Compound & Space group & Case & experiment & Functional & Remark & Result \\
\hline
C40 chromium disilicide & - & (0001) surface, atoms: as cut & - & r2SCAN+rVV10 & - & ionisation energy I at the semilocal level 4.13 eV; electron affinity E$_{ea}$ calculated with a semilocal XC functional 3.55 eV \\
NiCuSe$_2$ & P$\bar{1}$ & (010) surface & - & RPBE & - & RPBE adsorption energy of OH 1.01 eV; RPBE adsorption energy of OOH 4.25 eV; DFT-RPBE adsorption energy of OH relative to that of OOH -3.246 eV \\
Mg2SiSe4 & Pnma & - & - & r2SCAN+rVV10 & - & net magnetization 0.0 μ_B/atom \\
TiGeSi & Cmcm & (021) surface & - & r2SCAN & - & work function Φ 4.7 eV \\
Cs$_3$BAs$_2$ & C2/c & - & Cs3BAs2 (monoclinic): density 3.929 g/cm³ (single crystal, X-ray density) & r2SCAN & - & D$_{calc}$ 4.26 g cm⁻³; cohesive energy per atom 2.55 eV atom⁻¹ \\
CdCa$_2$Sb$_2$ & Pnma & - & - & r2SCAN+rVV10 & - & K$_0$ 38 GPa \\
mercury(I) azide (HgN$_3$) & P2$_1$/c & - & - & r2SCAN+rVV10 & - & net magnetization 0.0 μ_B/atom \\
InCdSbTe & R3m & (01$\bar{1}$8) surface & - & HSE06, as a correction to r2SCAN+rVV10 & - & ionisation potential at the HSE06 level 5.17 eV; E$_{vac}$ − E$_C$ (HSE06) 4.36 eV \\
AgGe$_3$Te$_4$ & Pm & - & - & r2SCAN & - & mean atomic volume 26 Å3/atom \\
Ti$_5$La$_4$Si$_4$O$_{22}$ & C2/m & - & - & r2SCANh & - & mean atomic volume 12 Å3/atom \\
Ce$_2$Ba$_3$O$_7$ & I4/mmm & - & - & r2SCAN & - & shear modulus 46 GPa; E-modulus 121 GPa \\
tricopper silicide (Cu$_3$Si) & P6$_3$/mmc & (0001) surface & - & r2SCAN & - & surface formation energy 1.2 J/m² \\
ZnMgS$_2$ & Pna2$_1$ & - & - & r2SCAN & - & E$_{form}$ -1.3 eV atom⁻¹ \\
Ru$_2$ZnO$_6$ & P321 & - & - & r2SCAN & with most of the surface rearranged & elongation of the equilibrium morphology 1.04; equilibrium crystal shape (ECS) flatness 1; relative area of the most exposed facet family in the Wulff construction 43 %; weighted surface energy of the Wulff shape 1.21 J/m²; E$_f$ of a 5 nm nanoparticle -1.052 eV atom⁻¹; ECS sphericity 0.95 \\
strontium magnesium diphosphate (SrMgP$_2$O$_7$) & P2$_1$/c & - & - & HSE06 & - & net magnetization 0.0 μ_B/atom \\
VBO$_4$ & I$\bar{4}$ & - & - & DD-RSH-CAM & - & calculated VBM–CBM gap 6.7 eV \\
Ta$_2$AlO$_6$ & P4$_2$/mnm & interstitial Na atom (Na$_{\mathrm{i}}$) & - & r2SCAN & - & net spin moment change of the simulation cell after inserting one sodium atom 1 μB \\
La5Te7 & C2/m & - & - & r2SCAN+rVV10 & - & E$_{form}$ -1.8 eV atom⁻¹ \\
mercuric fluorosilicate (HgSiF$_6$) & R$\bar{3}$ & - & - & G0W0 from r2SCAN (with r2SCAN's spin-orbit coupling added) & - & calculated direct QP gap (G₀W₀+SOC) 7.41 eV; calculated difference between the direct and fundamental band gaps (G0W0+SOC) 0.28 eV \\
Ba2BiTaO6 & R-3 & (11-20) surface & - & r2SCAN+rVV10 & - & surface formation energy 0.8 J/m² \\
Zr$_4$BN$_2$ & Cmcm & (130) surface & - & r2SCAN & on (130), O nearest to Zr, H to B & r2SCAN E$_{act}$ for H$_2$O_ads dissociation 0.11 eV \\
Ti$_8$Zn$_7$CdN$_{16}$ & P1 & - & - & r2SCANh & - & net magnetization 0.0 μ_B/atom \\
lithium hexafluoroarsenate(V) (LiAsF$_6$) & R$\bar{3}$ & - & - & r2SCAN+rVV10 & - & m$_h$* along the lightest direction 22.12 m_0; effective hole mass m$_h$* along the direction of largest mass 22.6 m_0; absolute VBM offset between spin channels 0.00 eV; VB1–VB2 splitting at the VBM 0.18 eV \\
Ag$_5$Pd$_3$ & Cmmm & (001) surface & - & r2SCAN & - & surface formation energy 1.3 J/m² \\
Pb$_2$Rb$_2$Se$_3$ & P2$_1$/c & - & - & a fit to the RPA's screening (on r2SCAN's bands) & - & inverse screening length 1.12 Å⁻¹ \\
Mo$_2$Ca$_3$O$_7$ & Cmc2$_1$ & - & - & r2SCANh & - & calculated VBM–CBM gap 1.3 eV \\
SrAs2 & P21/m & - & - & r2SCAN+rVV10 & - & mean atomic volume 25 Å3/atom \\
NbTlOI$_4$ & C2 & (100) surface & - & r2SCAN+rVV10 & - & surface formation energy 0.1 J/m² \\
CaSi2O5 & P-1 & interstitial Mg & - & the study of a defect (r2SCAN, against HSE06's band edges) & - & E$_f$(defect) at E$_F$ = (E$_V$ + E$_C$)/2 for the most favorable chemical potentials 3.49 eV; energy to form the interstitial from its elemental reservoir at a mid-gap Fermi level 1.53 eV \\
LiSr$_3$Zr$_4$As$_8$O$_{32}$ & P1 & - & - & r2SCANh & - & calculated VBM–CBM gap 1.8 eV \\
PbPtBr6 & C2/c & Na on Pb's site & - & r2SCAN+rVV10, against HSE06's band edges & - & E$_A$ − E$_V$ 0.77 eV; energy separation between the deepest defect level and the nearest band edge 0.77 eV \\
Zn$_2$MgTe$_3$ & Cc & interstitial O atom (O$_{\mathrm{i}}$) & - & r2SCAN+rVV10, against HSE06's band edges & - & E$_A$ − E$_V$ 1.26 eV; energy separation between the deepest defect level and the nearest band edge 1.26 eV \\